Simulation summary

According to GGA-PBEsol, C4Si3Ti in #156 has an energy of formation of -0.2 eV/atom.
According to GGA-PBE, PbTe4Zn3 in #186 has a mean electron mass of 0.16 m_e.
At the optB88-vdW level, SSeTa in #156 (on the lattice of HfSSe) shows a density of states within about 0.2 eV of the Fermi level of 0.834 states/eV per atom and a mean Fermi velocity of 3.488 10⁵ m/s.
At the PET-OMat-S (machine-learned potential) level, Si7C in P-43m shows a Vickers hardness (empirical estimate) of 9.859 GPa, a longitudinal speed of sound in a polycrystal of 8.754 km/s, a transverse speed of sound in a polycrystal of 5.140 km/s and an elastic Debye temperature of 653.1 K.
At the GGA-PBE level, AlMn3Zn2 in #123 shows a volume of 13 Å³/atom.
According to GGA-PBEsol, Mg3Pb5S7Se in #160 (+1.6% biaxial strain in the (0001) plane) has an energy relative to the unstrained cell of 3.332 meV/atom and a mean in-plane stress, positive in tension of 1.465 GPa.
According to PBEsol+D3, a two-dimensional crystal of CdCl2 (remark: without LO-TO splitting) has a top optical phonon of 248 cm-1.
At the r²SCAN level, spinel Al2HgSe4 shows a Poisson's ratio (Hill average) of 0.328, a longitudinal speed of sound in a polycrystal of 4.287 km/s, a transverse speed of sound in a polycrystal of 2.171 km/s and an elastic Debye temperature of 254.5 K.
At the revTPSS level, Ge2SnTiO6 in P4/mmm shows a hole mass (harmonic mean over directions) of 1.295 m_e.
According to HSE06@PBE, AsH3Mg3 in #221 has a computed smallest direct gap of 3.150 eV.
According to MACE-MPA-0 (machine-learned potential), Ag2AsBiO6 in #146 (remark: doubtful: it relaxed to a cell whose proportions differ from the given one's by over 8%) has a volume of 14 Å³/atom.
At the r²SCAN level, ScInGa2O6 in R3 (-1.5% biaxial strain in the (0001) plane) shows a volume of 11 Å³/atom.